First-principles data

With HSE06 on r²SCAN+rVV10 geometries, we obtain for a free-standing (101) film of 8 cation layers cut from polar orthorhombic (Pca21) ZrO2 (polar axis c, in-plane lattice relaxed, with areas as cut, with 1 × (OH⁻ added on the positive face and H⁺ added on the negative face) per 37 Å² cell) (remark: not checked against measurements; sensitive to the arrangement of H; the k-mesh can miss a band edge) an ionisation energy (polarization's positive face) of 6.92 eV, an ionisation energy (polarization's negative face) of 6.95 eV, an electron affinity (polarization's positive face) of 1.66 eV, an electron affinity (polarization's negative face) of 1.69 eV and a calculated band gap (counting any surface states) of 5.26 eV.
With harmonic transition-state theory on optB88-vdW//rev-vdW-DF2, we obtain for the reaction Ti(N(CH3)2)2* → Ti(N(CH3)2)* + N(CH3)2* on Si/Ti-terminated C54-TiSi2(131) (axes a < b < c) (remark: the same calculation in rev-vdW-DF2 missed its lab check on barriers) a log10 of the forward rate constant in s⁻¹ (200 °C) of -4.8, a log10 of the forward rate constant in s⁻¹ (300 °C) of -1.7, a log10 of the forward rate constant in s⁻¹ (400 °C) of 0.5 and a log10 of the backward rate constant in s⁻¹ (300 °C, per site at unit coverages) of 6.8.
With r²SCAN+rVV10, we obtain for the reaction EtSH → SEt* + H* (by S-H scission, opening one of the surface's Si-O bonds; EtSH = ethanethiol) on amorphous SiO2 surface bearing 4.1 OH groups per nm² (1.45 nm² of surface per supercell) (remark: one patch of a glass that a learned potential made; the slab has a lower form) a Bader charge of the reacting Si atom at the transition state of 3.26 e, a Bader charge of the reacting O atom at the transition state of -1.56 e, a Bader charge of the reacting S atom at the transition state of -0.59 e and a Bader charge of the reacting H atom at the transition state of 0.51 e.
Calculations on an O atom (bonded to 3 In and 1 Zn; 3.02 Å from the defect) at an O vacancy holding one H (charge +1; as H on metal; the missing O was bonded to 3 In and 1 Zn; nearest metals Zn at 1.8 Å, In at 2.1 Å, In at 2.3 Å, In at 2.6 Å and In at 3.4 Å) in amorphous indium-zinc oxide (2:1 In:Zn) with LAK on r²SCAN geometries (remark: such values missed their lab check; a learned potential made the glass) yield a quadrupole coupling C_Q of ¹⁷O of 3.08 MHz.
With ωB97M-V/C-PCM//B3LYP-D4, we obtain for the hydrolytic cleavage by liquid water of the Si–O bond in Si(OSiH3)2(NH2)-OSiH3 (a molecular model of SiO_xN_y) (neat H₂O, associative path, 3 added explicit H₂O) (remark: this method missed its lab check) a Gibbs energy of the reactant complex relative to the separated reactants (25 °C) of 29.8 kJ/mol, a Gibbs energy of the first transition state relative to the separated reactants (Si-O forms and 3 H transfers, 25 °C) of 91.4 kJ/mol, a Gibbs energy of the intermediate relative to the separated reactants (adduct, 25 °C) of -1.7 kJ/mol, a Gibbs energy of the second transition state relative to the separated reactants (Si-O breaks and H transfer, 25 °C) of 73.9 kJ/mol and a Gibbs energy of the product complex relative to the separated reactants (25 °C) of 12.9 kJ/mol.
Calculations on an isolated Te⁰–Re⁰ atom pair (for the lowest-energy unrestricted determinant found) with scalar-relativistic Hartree-Fock (remark: unlike r2SCAN's) yield a net number of unpaired spins (0.5 Å apart) of 3, a net number of unpaired spins (1 Å apart) of 3, a net number of unpaired spins (1.1 Å apart) of 3, a net number of unpaired spins (1.2 Å apart) of 3, a net number of unpaired spins (1.4 Å apart) of 5 and a net number of unpaired spins (1.5 Å apart) of 5.
Calculations on the gas-phase ligand exchange Al(CH3)2Cl + Al(CH3)2Cl → Al(CH3)Cl2 + Al(CH3)3 with ωB97X-D3(BJ) yield a Al-Cl distance (new bond in the first product) of 2.09 Å, a Al-Cl Mayer bond order (new bond in the first product) of 1.21, a Hirshfeld charge on the Al in the first product of 0.56 e, a Al-C distance (new bond in the second product) of 1.96 Å, a Al-C Mayer bond order (new bond in the second product) of 1.05 and a Hirshfeld charge on the Al in the second product of 0.59 e.
Calculations on an O atom (bonded to 2 Ga and 1 Zn; 2.55 Å from the defect) at an O vacancy holding two H (charge +2; as one H on metal and a hydroxyl; the missing O was bonded to 2 In and 1 Ga; nearest metals In at 2.1 Å, In at 2.4 Å, Ga at 2.4 Å, Ga at 3.2 Å and Zn at 3.5 Å) in a-InGaZnO (In:Ga:Zn = 3:1:2) with LAK on r²SCAN geometries (remark: such values missed their lab check; a learned potential made the glass) yield a quadrupole coupling C_Q of ¹⁷O of 4.82 MHz.
With DLPNO-CCSD(T)/CBS//B3LYP-D4 plus ωB97M-V/SMD solvation, we obtain for hydrolytic cleavage of the silicon–oxygen bond of the SiO2 model compound Si(OSiH3)F2-OSiH3 by H2O in an aqueous medium (neat H₂O, associative path, 3 added explicit H₂O) (remark: this method missed its lab check; in ωB97M-V/SMD it lies below a neighboring minimum, so is no barrier from that side) a Gibbs energy of the second transition state relative to the separated reactants (H transfer, 25 °C) of 42.5 kJ/mol.
With DD-PBE0, we obtain for interstitial O in amorphous InGaZnO4 (at a site where it rests at charge 0 as a peroxide ion, with O bonded to Ga at 1.99 Å, Zn at 2.06 Å, In at 2.30 Å, and O bonded to Zn at 1.99 Å, Zn at 2.20 Å) (remark: a learned potential made the glass; not checked against measurements, and a related check on crystals missed; one site in one model) a transition level below conduction band (0/-2) of 1.72 eV and a transition level above valence band (0/-2) of 1.61 eV.
Calculations on an O atom (bonded to 4 In; 3.49 Å from the defect) at interstitial H (charge -1; as a hydroxyl; nearest metals In at 2.4 Å, In at 2.5 Å, In at 2.6 Å, In at 2.7 Å and In at 2.9 Å) in amorphous In-Ga-Zn oxide (In:Ga:Zn = 10:1:1) with r2SCAN meta-GGA (remark: such values missed their lab check; a learned potential made the glass; the structure isn't a minimum in HSE06; it may ionize in a larger cell; metals trap two of the electrons, and in HSE06 such forms are almost never as stable as charge +1; includes a lasting rearrangement of the glass) yield a quadrupole coupling C_Q of ¹⁷O of 2.10 MHz and a field-gradient asymmetry η of 0.31.
Calculations on the gas-phase reaction VEt4 + H2O → VEt3(OH) + C2H6 with CCSD(T)//PBE0-D3(BJ) (remark: not checked against measurements) yield a reaction enthalpy at 298 K of -156.0 kJ/mol.
With ωB97M-V//ωB97X-D3(BJ), we obtain for gaseous RhF2⁺ (triplet, cation of: rhodium difluoride) an electronic energy of the quintet relative to the triplet of 0.59 eV.
Calculations on a Cl atom (in Cl3Si; bonded to Si) of reacted SiCl4 (split into Cl3Si (on Ru) and Cl (on Ru)) on bare Ru(0001) (coverage 0.99 per nm²) with PBEsol ΔSCF on r²SCAN+rVV10 geometries (remark: its lab check passed, but had no case like this; other products may be lower) yield a core-level Cl 2p3/2 binding energy (from the Fermi level, calibrated to one measured line) of 199.04 eV.
With r²SCAN-D4/SMD//B3LYP-D4, we obtain for the aqueous cleavage of the In-O bond of In(OH)2(H2O)-OZn(OH)(H2O)2 (a cluster model of an oxide of In, Ga, Zn or Sn, such as IGZO or ITO) by HCl (3 further explicit waters, etchant at 1 mol/L, its parts already together, a path on which the metal first binds the new group) (remark: this method missed its lab check; includes the metal's uptake of water; the metal may hold too few waters; forms with a further bridge, which can be much lower, were left out) a Gibbs energy of the reactant complex relative to the separated reactants (25 °C) of -62.9 kJ/mol, a Gibbs energy of the first transition state relative to the separated reactants (In-Cl forms, 25 °C) of -47.6 kJ/mol, a Gibbs energy of the first intermediate relative to the separated reactants (with the bond whole and a new group other than water on the metal, 25 °C) of -80.6 kJ/mol, a Gibbs energy of the second transition state relative to the separated reactants (H transfer, 25 °C) of -63.5 kJ/mol, a Gibbs energy of the second intermediate relative to the separated reactants (with the bond whole and a new group other than water on the metal, 25 °C) of -58.0 kJ/mol and a Gibbs energy of the third transition state relative to the separated reactants (In-O breaks, 25 °C) of -47.1 kJ/mol.
With transition-state theory with Eckart tunneling on PW6B95-D3(BJ)//ωB97X-D3(BJ), we obtain for the gas-phase reaction Hf(CH3)2Cp2 + Si(O)(OSiH3)2 → Hf(OSi(OSiH3)2(cyclo[CHCHCHCHCH]))(CH3)2Cp (second reactant: a molecular model of a silanone, which is an Si=O; surface modeled: silica) (remark: not checked against measurements; overstated, as the saddle lies below the reactants) a log10 of the rate constant in cm³ molecule⁻¹ s⁻¹ (100 °C, high-pressure limit) of -13.9, a log10 of the rate constant in cm³ molecule⁻¹ s⁻¹ (200 °C, high-pressure limit) of -14.5, a log10 of the rate constant in cm³ molecule⁻¹ s⁻¹ (300 °C, high-pressure limit) of -14.8 and a log10 of the rate constant in cm³ molecule⁻¹ s⁻¹ (400 °C, high-pressure limit) of -15.0.